DFT results

With r2SCAN, we obtain for the (110) surface of Ge3Nb3O14 (P-1) (on: anion) an energy of adsorption Ead of H bound to an anion of -2.82 eV.